| crystal | space group | theory | result |
|---|---|---|---|
| Ho2CoPa4O14 | C2/m | harmonic phonons (r²SCAN+U, with PBEsol+U's Born charges) | minimum Γ-point optical phonon frequency using r2SCAN with a Hubbard U correction (imaginary modes negative) 26 1/cm; max. phonon frequency at q = 0 (r2SCAN+U, without NAC) 665 1/cm; minimum phonon frequency over cell-doubling q-points calculated with r2SCAN+U (negative values indicate imaginary modes) -78 1/cm; wavenumber of the largest imaginary mode at the r²SCAN+U level (written as negative, 0 if absent) -78 1/cm; maximum phonon frequency ω_max calculated with r²SCAN+U 672 1/cm |
| FeHfF6 | Immm | harmonic phonons (r²SCAN+U, with PBE+U's Born charges) | minimum Γ-point optical phonon frequency using r2SCAN with a Hubbard U correction (imaginary modes negative) -27 1/cm; max. phonon frequency at q = 0 (r2SCAN+U, without NAC) 665 1/cm; minimum phonon frequency over cell-doubling q-points calculated with r2SCAN+U (negative values indicate imaginary modes) -187 1/cm; wavenumber of the largest imaginary mode at the r²SCAN+U level (written as negative, 0 if absent) -187 1/cm; maximum phonon frequency ω_max calculated with r²SCAN+U 665 1/cm |
| KMnO2 | Pmmn | harmonic phonons (r²SCAN+U+rVV10, with PBEsol+U's Born charges) | minimum Γ-point optical phonon frequency using r2SCAN with a Hubbard U correction (imaginary modes negative) -112 1/cm; max. phonon frequency at q = 0 (r2SCAN+U, without NAC) 629 1/cm; minimum phonon frequency over cell-doubling q-points calculated with r2SCAN+U (negative values indicate imaginary modes) -111 1/cm; wavenumber of the largest imaginary mode at the r²SCAN+U level (written as negative, 0 if absent) -112 1/cm; maximum phonon frequency ω_max calculated with r²SCAN+U 684 1/cm |
| Al2VO4(PO4) | #5 | r²SCAN+U, harmonic | minimum Γ-point optical phonon frequency using r2SCAN with a Hubbard U correction (imaginary modes negative) 39 1/cm; max. phonon frequency at q = 0 (r2SCAN+U, without NAC) 1194 1/cm; minimum phonon frequency over cell-doubling q-points calculated with r2SCAN+U (negative values indicate imaginary modes) 21 1/cm; wavenumber of the largest imaginary mode at the r²SCAN+U level (written as negative, 0 if absent) 0 1/cm; maximum phonon frequency ω_max calculated with r²SCAN+U 1217 1/cm; average phonon frequency (r2SCAN+U) 501 1/cm |